{"formula": "amorphous SiO2 slab with 4.1 Si-bound CH3 groups per nm² of surface", "case": "etch step (*O)3Si(CH3) + HF(g) + H2O(g) → (*O)3SiF + CH4(g) + H2O(g) (HF replacing CH3, with H2O as the proton's relay), Si site with initial Si-O bond lengths of 1.61, 1.64 and 1.66 Å and Si-C of 1.84 Å, cleavage of the 1.84 Å bond, 1.45 nm² surface cell", "xc": "transition-state theory on r²SCAN+rVV10", "remark": "this method missed its lab check on barriers; a lower path may exist; may include the release of crowding strain; one patch of a glass that a learned potential made; one site of one small amorphous model", "log10(k/s⁻¹) for barrier crossing from the adsorbed state at 25 °C": -28.8, "log10(k/s⁻¹) for barrier crossing from the adsorbed state at 250 °C": -11.5, "log10(k/s⁻¹) for barrier crossing from the adsorbed state at 600 °C": -2.3}
{"formula": "clean AlAs(110)", "case": "reaction P (adatom) + As (top layer) → P (top layer) + As (adatom) (an adatom's exchange into the top layer), 1.36 nm² cell", "xc": "transition-state theory on HSE06-D3(BJ)//r²SCAN+rVV10", "remark": "not checked against measurements; a lower path may exist", "log10 k (k in s⁻¹) at 400 °C": 7.5, "log10 k (k in s⁻¹) at 550 °C": 8.5, "log10 k (k in s⁻¹) at 700 °C": 9.1}
{"formula": "Si(110) surface with each topmost Si atom bonded to one F atom", "case": "etch step (*Si)(*SiF)2SiF + H2O(g) + H2O(g) → (*Si)(*SiF)2Si(OH) + HF(g) + H2O(g) (H2O replacing F, with a second H2O as the proton's relay), in-plane cell area of 1.25 nm²", "xc": "transition-state theory on HSE06-D3(BJ)//r²SCAN+rVV10 with a ωB97M-V cluster correction", "remark": "r2SCAN+rVV10 missed its lab check on barriers; a higher saddle may lie on the way; the products lie above the transition state", "log10(k/s⁻¹) for barrier crossing from the adsorbed state at 25 °C": -2.9, "log10(k/s⁻¹) for barrier crossing from the adsorbed state at 250 °C": 3.4, "log10(k/s⁻¹) for barrier crossing from the adsorbed state at 600 °C": 6.7}
{"formula": "H-terminated Ge(001)-(2×1)", "case": "reaction H* + H* → H2(g) (recombinative desorption; both atoms leave one Ge atom) with both atoms from the first of two neighbouring top atoms that aren't dimerised (GeH-H and GeH-H), surface supercell of 2.56 nm²", "xc": "transition-state theory on ωB97M-V//r²SCAN+rVV10", "remark": "r2SCAN+rVV10 missed its lab check on barriers", "log10 k (k in s⁻¹) at 300 °C": -1.8, "log10 k (k in s⁻¹) at 400 °C": 0.5, "log10 k (k in s⁻¹) at 500 °C": 2.2}
{"formula": "clean Si(001)-2×1", "case": "reaction BH3(g) → BH2* + H* (dissociative adsorption; BH2 goes to the Sn atom and H to the Si atom) at the two atoms of one dimer (bare Si and bare Sn), 2.36 nm² cell", "xc": "transition-state theory on r²SCAN+rVV10", "remark": "this method missed its lab check on barriers", "log10(k/s⁻¹) from the adsorbed state at 400 °C": 11.6, "log10(k/s⁻¹) from the adsorbed state at 600 °C": 11.9, "log10(k/s⁻¹) from the adsorbed state at 800 °C": 12.2, "log10(k/s⁻¹) from the adsorbed state at 1000 °C": 12.3}
{"formula": "clean Si(001)-2×1 terminated by a monolayer of Ge", "case": "reaction Si2H6(g) → Si2H5* + H* (dissociative adsorption) at the two atoms of one dimer (bare Ge and bare Ge), surface supercell of 2.36 nm²", "xc": "transition-state theory on r²SCAN+rVV10", "remark": "this method missed its lab check on barriers", "log10(k/s⁻¹) from the adsorbed state at 800 °C": 9.8, "log10(k/s⁻¹) from the adsorbed state at 1000 °C": 10.1}
{"formula": "NH2/NH-terminated β-Si3N4(0001) (6.0 and 6.0 nm⁻², respectively)", "case": "reaction N-SiH2I* + NH2 → N-SiHI* + NH3 (hydrogen abstraction by a radical; following N-H* + SiH2I2 → N-SiH2I* + HI; the grafted Si is bonded to one NH of the surface), simulation cell of area 1.50 nm²", "xc": "transition-state theory on r²SCAN+rVV10", "remark": "not checked against measurements", "log10(k/s⁻¹) from the adsorbed state at 300 °C": 11.0, "log10(k/s⁻¹) from the adsorbed state at 400 °C": 11.1}
{"formula": "W(110) with 0.9 Br per nm² on its terrace", "case": "etch step *W + *Br → WBr(g) (the W is an adatom, and takes Br from the terrace), 1.13 nm² cell", "xc": "transition-state theory on r²SCAN+rVV10", "remark": "not checked against measurements; a higher saddle may lie on the way; the products lie above the transition state", "log10 k for crossing the barrier at 25 °C (k in s⁻¹)": 4.6, "log10 k for crossing the barrier at 250 °C (k in s⁻¹)": 8.1, "log10 k for crossing the barrier at 600 °C (k in s⁻¹)": 9.9}
{"formula": "InN(0001):H", "case": "reaction GaH(g) + H* → GaH2* (insertion in a surface bond) at a surface In atom, θ_H = 0.75 ML, cell area 1.30 nm²", "xc": "transition-state theory on RPBE//r²SCAN+rVV10", "remark": "not checked against measurements", "log10(k/s⁻¹) from the adsorbed state at 400 °C": 5.0, "log10(k/s⁻¹) from the adsorbed state at 550 °C": 6.4, "log10(k/s⁻¹) from the adsorbed state at 700 °C": 7.4}